Calculated properties

* PtMnTi2Sb2 [No. 160]: DFT-r2SCAN E_form -0.63 eV per atom
* Rh2SrBaSi2 [No. 99]: r2SCAN+rVV10 E_form -0.83 eV per atom
* PtPd3Sr2 [No. 166]: DFT-r2SCAN E_form -0.74 eV per atom
* HfGeMoO6 [No. 102]: r2SCAN+U E_form -2.56 eV per atom
* Sn2AgCaSe4 [No. 10]: r2SCAN+rVV10 E_form -0.81 eV per atom
* Rh4NiY2B4 [No. 69]: DFT-r2SCAN E_form -0.72 eV per atom
* CaPuBr6 [R-3]: r2SCAN+rVV10 E_form -1.83 eV per atom
* AlGaCuNi [No. 216]: DFT-r2SCAN E_form -0.32 eV per atom
* InTlLi2Cl6 [No. 148]: r2SCAN+rVV10 E_form -1.67 eV per atom
* Pu2ScNa3S6 [No. 12]: DFT-r2SCAN E_form -1.95 eV per atom
* Sc5Ge2 [C2/c]: DFT-r2SCAN E_form -0.64 eV per atom
* SnFe6Y12 [No. 204]: DFT-r2SCAN E_form -0.04 eV per atom